Calculated properties

| formula | symmetry | case | functional | remark | segregation energy (on the site nearest the fault plane, negative if bound) [eV] | segregation energy (on the lowest site near the fault, negative if bound) [eV] |
|---|---|---|---|---|---|---|
| Pt (platinum) | Fm-3m, no. 225 | Ta substituting for Pt at the unstable stacking fault for 1/6[11-2] slip on (111) | RPBE on r2SCAN geometries | not checked against measurements | -0.048 | -0.079 |